First-principles data

[r2SCAN meta-GGA] Pd3Se (No. 63): unit-cell parameter a = 7.675 Å, unit-cell parameter b = 5.588 Å, length of lattice vector c = 6.214 Å, density = 9.925 g/cm3, average nearest-neighbor distance ⟨dNN⟩ = 2.438 Å, closest atom–atom distance = 2.413 Å
[r2SCAN meta-GGA] Tl2ScSbTe4 (No. 10), Pb_Sb, 1 out of 4: unit-cell parameter a = 7.679 Å, unit-cell parameter b = 4.366 Å, length of lattice vector c = 8.299 Å, average distance from the dopant site to its 6 nearest neighbors = 3.193 Å, per-atom volume change ΔV/V0 = -0.149 %
[r2SCAN meta-GGA] RbSO2H (No. 12), Se_O (site 2 of 3), 1 out of 16: unit-cell parameter a = 10.45 Å, unit-cell parameter b = 6.139 Å, length of lattice vector c = 12.31 Å, average distance from the dopant site to its nearest neighbor = 2.132 Å, per-atom volume change ΔV/V0 = 7.932 %
[r2SCAN meta-GGA] Sn4Pd2Sb (No. 166): unit-cell parameter a = 4.528 Å, length of lattice vector c = 28.55 Å
[r2SCAN meta-GGA] In4Ni3 (No. 12): unit-cell parameter a = 12.29 Å, unit-cell parameter b = 4.147 Å, length of lattice vector c = 5.181 Å, density = 8.429 g/cm3, average nearest-neighbor distance ⟨dNN⟩ = 2.593 Å, conventional-cell β = 108.5 degrees
[r2SCAN meta-GGA] Cr8WNb3 (No. 156), Zr_Nb (next to 12 Cr, 3 Nb and 1 W), 1 out of 9: unit-cell parameter a = 4.866 Å, length of lattice vector c = 7.995 Å, average distance from the dopant site to its 16 nearest neighbors = 2.914 Å, per-atom volume change ΔV/V0 = 0.681 %
[r2SCAN meta-GGA] AuTi6As2 (No. 157): unit-cell parameter a = 7.027 Å, length of lattice vector c = 3.483 Å
[r2SCAN meta-GGA] Nb3B2 (No. 127), Zn_Nb (12-fold site), 1 out of 18: unit-cell parameter a = 6.183 Å, length of lattice vector c = 3.290 Å, average distance from the dopant site to its 12 nearest neighbors = 2.724 Å, per-atom volume change ΔV/V0 = -0.930 %